Calculated properties

- hydroxylated wurtzite ZnO(10-10), with 3.0 terminal OH, 3.0 bridging OH and 3.0 H2O per nm², C atom (in C9H21O3Ti; bonded to H, O and 2 C; one of 3 alike) of the adsorbed product of the step O-H* + Ti(OiPr)4 → O-Ti(OiPr)3* + iPrOH, coverage 0.75 per nm²: HSE06 ΔSCF on r²SCAN+rVV10 geometries (remark: not checked against measurements; the product may have lower forms) core-level C 1s binding-energy shift (relative to C bonded to H, O and 2 C in gaseous Ti(OiPr)4) -0.53 eV
- AlRh in Pm-3m, Co diffusion by exchange with a vacancy, on Rh's site, paired with a vacancy of Rh: RPBE on r²SCAN geometries (remark: not checked against measurements) vacancy–solute binding energy, positive for attraction 0.05 eV
- (0001)-oriented WZ GaN between two shorted SrMoO3(001) electrodes terminated by MoO2 planes, 8 cation planes thick, cubic perovskite SrMoO3 strained to fit the film, abrupt single-domain model, planes counted from the interface that the polarization points away from: r²SCAN+rVV10 (remark: not checked against measurements) avg. cation Bader charge, cation plane no. 7 1.62 e, avg. cation Bader charge, cation plane no. 8 1.44 e
- gas-phase dissociative electron attachment e⁻ + ScCl3(OMe2) → ScCl2(OMe2) + Cl⁻: CCSD(T)//ωB97X-D3(BJ) (remark: not checked against measurements) minimum energy thermochemically required for the reaction at 0 K 1.90 eV
- 2H-Se2W, P-Re pair (P_{Se}–Re_{W}), 2H polytype, at the measured lattice, charge 0, Cs symmetry: PBEsol P–Re bond length at the defect 2.427 Å
- H interstitial (H_i) near the interface, nitrided SiO2 on 4H-SiC polar faces, 0.2 Å into the amorphous SiO2 from interface 2, the C face, (000-1), of 4H-SiC against nitrided SiO2, bonded to 1 N at charge +1, bonded to 1 C at charge -1: HSE06 (remark: one site in one model; a metastable level; includes a wider rearrangement of the stack; its rebonding leaves an atom further out short of a bond; this method missed its lab check) defect level (0/-1) above E_V of a-SiO2 3.77 eV, (0/-1) charge transition level below the CBM of amorphous SiO2 3.71 eV
- interstitial Tl atom in fluorinated silicate glass (SiOF) containing 7% F, Fermi level at mid-gap: r2SCAN (remark: not checked against measurements; the glass is a bond-switching model) most stable charge state 1 e
- the reaction Al(acac)I2* → AlI2* + acac* on Al-terminated Ni2Al3(10-11), acac: acetylacetonate: RPBE//rev-vdW-DF2 (remark: DFT didn't follow the whole path) forward activation barrier from the adsorbed reactant 0.61 eV, energy of the activated complex relative to the reactant in the gas phase -0.30 eV
- hydroxylated α-Al2O3(0001), with 15.3 bridging OH per nm², C atom (in C10H24N3W; bonded to 3 H and C; one of 6 alike) of the adsorbed product of the step O-H* + W(NtBu)2(NMe2)2 → O-W(NtBu)2(NMe2)* + HNMe2, coverage 0.73 per nm²: PBEsol ΔSCF on r²SCAN+rVV10 geometries (remark: not checked against measurements; the product may have lower forms) core-level C 1s binding-energy shift (relative to C bonded to 3 H and C in gaseous W(NtBu)2(NMe2)2) -1.31 eV
- La-doped HfO2/SiO2 on Si(001), Si atom (bonded to 2 O at 1.63 to 1.65 Å and 2 Si at 2.36 to 2.38 Å; bonded to the added O; 0.4 Å into the Si from the Si/SiO2 interface at the channel's lower face) at a Si dangling bond (backed by two Si and one O) with added OH (charge 0; 0.7 Å into the amorphous SiO2 from the Si/SiO2 interface at the channel's lower face) in a stack: HSE06 (remark: one small model of the interface) ground-state intrinsic atomic orbital (IAO) charge on the silicon atom 1.09 e
- non-crystalline Ga-Zn oxide of metal composition Ga:Zn = 1:1, Ga atom (bonded to 4 O; 3.50 Å from the defect) at an O vacancy (charge 0; the missing O was bonded to 1 Ga and 2 Zn; nearest metals Ga at 1.4 Å, Zn at 1.5 Å, Zn at 1.8 Å, Ga at 3.3 Å and Ga at 3.4 Å): LAK on r²SCAN geometries (remark: such values missed their lab check; a learned potential made the glass) C_Q(⁷¹Ga) 26.3 MHz
- *Al(C2H5)3 decomposition to *Al(C2H5)2 + *C2H5 over the Al-terminated (110) facet of Al3Ti already covered by 7.1 Br adatoms per nm², 1.4 nm² cell: r²SCAN+rVV10//rev-vdW-DF2 (remark: the same calculation in rev-vdW-DF2 missed its lab check on clean surfaces' barriers; the layer has a lower arrangement that the search missed; the surface itself rearranges; the search may have missed a lower arrangement of the layer; may include a further rebuilding of the surface; only an estimate, as no saddle converged) energy of the activated complex relative to the reactant in the gas phase 0.59 eV
- SiO2 (amorphous, 4.1 surface OH per nm²), C atom (in a molecule with no bond to the surface; bonded to 3 H and Si; one of 3 alike) of intact adsorbed SiMe3(OH), coverage 0.69 per nm²: PBEsol ΔSCF on r²SCAN+rVV10 geometries (remark: its lab check passed, but had no case like this; one small patch, and a learned potential made the glass; the surface is metastable, as it has a lower form) C 1s BE (vs. E_vac of the adsorbate-free surface, one-point calibration to experiment) 289.43 eV
- fluorinated monoclinic ZrO2(-111), with 18.0 F per nm², top Zr atom (originally bonded to 6 F; already out on the surface, 6.4 Å from its lattice site) carrying 4 OH (the surface has 4 F fewer), in a rebuilt form of the surface, 1.33 nm² cell: r²SCAN+rVV10 (remark: a state may be metastable; the surface has many rebuilt forms, and lower ones may exist; the surface is metastable, as it has a lower form) Bader partial charge on the zirconium atom 2.74 e, total ligand charge by Bader partitioning -2.60 e, outward displacement of the Zr atom -0.78 Å, shortest Zr–surface bond length 2.35 Å, residual coordination number of the Zr atom to the surface 1
- AlCl2F surface species on a NiAl(100) slab with aluminum termination: r²SCAN+rVV10//rev-vdW-DF2 (remark: the same calculation in rev-vdW-DF2 missed its lab check on binding energies) Gibbs adsorption energy within the harmonic approximation at 200 °C and 10 Pa -1.69 eV, Gibbs adsorption energy within the harmonic approximation at 300 °C and 10 Pa -1.43 eV, Gibbs adsorption energy within the harmonic approximation at 400 °C and 10 Pa -1.17 eV
- otherwise clean (10-10)-oriented GaN surface, reaction Zn(C2H5)2(g) + NH2* → NH(ZnC2H5)* + C2H6(g) (exchange with a surface group; the two bonds swap partners) at a surface Ga atom, a neighbouring N bears H, 1.32 nm² cell: r²SCAN+rVV10 (remark: not checked against measurements; a barrierless path may exist; a higher saddle may lie on the way; the saddle covers only a later part of the step; the saddle covers only part of the step) reverse barrier from the adsorbed products 0.43 eV
- reaction Rh(C2H4)2(Cp)* → Rh(C2H4)2* + (Cp)* on Rh(111) precovered with 5.1 O per nm², 1.57 nm² cell: optB88-vdW//rev-vdW-DF2 (remark: the same calculation in rev-vdW-DF2 missed its lab check on clean surfaces' barriers; any barrier to entering the layer is left out; only an estimate, as no saddle converged) energy of the activated complex relative to the reactant in the gas phase -0.46 eV
- m-Hf0.5Zr0.5O2 (space group P21/c) with substitutional Gd at 12.5% of cation sites and F at 6.25% of anion sites, stress-free, one quasi-random Hf14Zr14Gd4O60F4 cell: r2SCAN (remark: not checked against measurements) direction-averaged optical permittivity 4.50
- gas-phase oxidative addition Rh(EtCp)(CO) + SiH2Cl2 → RhH(SiHCl2)(EtCp)(CO): PBE0-D3(BJ)//ωB97X-D3(BJ) (remark: the same calculation in ωB97M-V missed its lab check on transition metals' reaction enthalpies) Δ_rH(298 K) -237.6 kJ mol⁻¹
- B diffusion along the Σ19 (116)[1-10] symmetric tilt grain boundary in bcc W: PBEsol (remark: the same calculation in r2SCAN missed its lab check) energy of B in the substitutional position above its ground-state configuration there 0.94 eV, energy difference between interstitial B and the most stable state of B there 0.00 eV
- aqueous reaction with reactants S(O)2(OH)(OOH) and GeH2(OH)(GeH3) and products H2SO4 and GeH2(OH)(OGeH3), undissociated molecules at 1 mol/L in pure water, no explicit solvent: ωB97M-V/SMD//B3LYP-D4 (remark: checked against only a few measurements) change in Gibbs energy on reaction at 25 °C -392.9 kJ mol⁻¹, electronic energy change of the reaction -396.8 kJ mol⁻¹
- thermal ALD of Mo on Mo(111) from MoO2(acac)2, then O3, then H2, doses: 10 Pa for 2 s then 100 Pa for 10 s then 100 Pa for 10 s, with 5 s purges, acac: acetylacetonate: a mean-field microkinetic model on rev-vdW-DF2 (worse than guessing on published processes) (remark: this model missed its lab check; the precursor already loosens a ligand as it lands; the model has no sink for the precursor's carbon, so any that stays limits growth; a real surface may go on oxidising; saturation is unsure, as dense layers rebuild the surface; by-products leave only because the model's crowding weakens their binding; self-limited growth) net Mo gain per ALD cycle at a substrate temperature of 400 °C 1.8 atoms/nm²
- bare Pd(111) slab, surface Pd atom (bonded to 9 Pd, and to N and Si of the adsorbate; 0.1 Å above the adsorbate-free surface's top heavy atom) beside reacted SiH(NMe2)3 (split into C6H18N3Si (on Pd) and H (on Pd)), coverage 0.95 per nm²: RPBE ΔSCF on r²SCAN+rVV10 geometries (remark: its lab check passed, but had no case like this; other products may be lower) Pd 3d5/2 binding energy (referenced to the Fermi level, calibrated to one measured line) 335.50 eV, ΔE_B(Pd 3d5/2) relative to the substrate line 0.41 eV
- reaction Ir(C2H4)2(Cp)* → Ir(C2H4)2* + (Cp)* on Ir(211) precovered with 1.6 (Cp) per nm², 1.82 nm² cell: harmonic transition-state theory on r²SCAN+rVV10//rev-vdW-DF2 (remark: the same calculation in rev-vdW-DF2 missed its lab check on clean surfaces' barriers; an adsorbate's ring lies on the surface, and has nearly left its metal; the barrier may be too high, as the path starts above the reactants' lowest state; the saddle has no imaginary mode on a rigid slab; may be too fast, as any rise to the separated fragments isn't counted) log₁₀ of the forward rate constant k_f (s⁻¹) at 200 °C 11.1, log₁₀ of the forward rate constant k_f (s⁻¹) at 300 °C 11.4, log₁₀ of the forward rate constant k_f (s⁻¹) at 400 °C 11.7
- bare Cu(111), surface Cu atom (bonded to 9 Cu, and to Br of the adsorbate; level with the adsorbate-free surface's top heavy atom; one of 3 alike) beside reacted SiH2Br2 (split into BrH2Si (on Cu) and Br (on Cu)), coverage 1.14 per nm²: r²SCAN on r²SCAN+rVV10 geometries (remark: other products may be lower) net Bader charge of the copper atom in the ground state 0.10 e, atoms-in-molecules (AIM) charge on Cu with the core vacancy present and its charge counted 0.60 e, CLS_max − CLS_min for Cu 2p3/2 over like atoms (initial state) 0.06 eV
- acidic Zr–N hydrolysis of ZrF3-NH2 (oxidized Zr nitride surface cluster) with H3O⁺(aq), 3 further explicit waters, etchant at 1 mol/L, hydrolysis: LC-ωPBE-D3(BJ)/SMD//B3LYP-D4 (remark: this method missed its lab check; the metal has fewer neighbors than in many solids, so may react far more easily than its film; the metal may hold too few waters; ωB97M-V's barriers on metals are below measured ones) overall free-energy barrier ΔG‡ (25 °C, largest climb from the reactants or any earlier minimum) 48.2 kJ mol⁻¹, log10 k (Eyring, per bond, k in s⁻¹, 25 °C, 1 M etchant) 4.4
- MgO in Fm-3m, Ti-vacancy pair (Ti_{Mg}–Vac_{Mg}), charge +2, spin 1, about C2v symmetry: PBEsol on HSE06 geometries (remark: HSE06, which gave the structure, may spread the hole too far) N↑ − N↓ summed over all Mg atoms -0.02 electrons, N↑ − N↓ summed over all O atoms 2.03 electrons, N↑ − N↓ summed over all Ti atoms 0.00 electrons
- a-In–Ga–Zn–O with cation ratio In:Ga:Zn = 3:2:1, O atom (bonded to 1 In and 2 Zn at 1.89 to 2.00 Å), defect-free, quenched sample 8: r²SCAN with semicore states (remark: such values missed their lab check; a learned potential made the glass; the sign means little, as η is near 1) oxygen-17 quadrupolar coupling C_Q 4.39 MHz
- Mn on the Si site at the (111) twin boundary in MnP-type NiSi, 2.63 solute atoms per nm²: LDA + Landauer transport (remark: the same calculation in r2SCAN missed its lab check on pure metals' clean boundaries; the solute hardly binds there; the solute's site lies off the boundary plane; the solute changed the boundary's structure; what a magnetic solute adds depends strongly on the functional; may not be converged) RA of the spin-up channel alone 3.35 fΩ m², spin-down specific resistance 3.66 fΩ m²
- non-crystalline In-Zn oxide of metal composition In:Zn = 2:1, Zn atom (bonded to 4 O; 3.93 Å from the defect) at an O vacancy with one H 2.5 Å away (charge -1; as H on metal; the missing O was bonded to 4 In; the metals nearest to the vacant site are In at 1.6 Å, In at 1.9 Å, In at 2.4 Å, In at 2.6 Å and Zn at 3.6 Å): HSE06 on r²SCAN geometries (remark: such values missed their lab check; a learned potential made the glass; it may ionize in a larger cell; metals trap two of the electrons, and in HSE06 such forms are almost never as stable as charge +1) ⁶⁷Zn quadrupolar coupling constant C_Q -14.2 MHz
- reaction Cu(hfac)(cod)* → Cu(cyclo[CH2CH2CHCHCH2CHCHCH])(hfac)* + H* on Al-terminated θ-CuAl2(001) precovered with 13.7 H per nm², 1.83 nm² cell, cod: 1,5-cyclooctadiene, hfac: hexafluoroacetylacetonate: rev-vdW-DF2 (remark: this method missed its lab check on clean surfaces' barriers; the surface itself rearranges; the layer rearranges into a higher form than its reference, and a lower one may exist; an adsorbed state may be short-lived; it may split as it lands; may include a further rebuilding of the surface) forward activation barrier from the adsorbed reactant 1.92 eV
- In2O3 in the amorphous phase, O atom (bonded to 4 In at 2.10 to 2.20 Å), defect-free, quenched sample 6: LAK on r²SCAN geometries (remark: such values missed their lab check; a learned potential made the glass) oxygen-17 quadrupolar coupling C_Q -1.45 MHz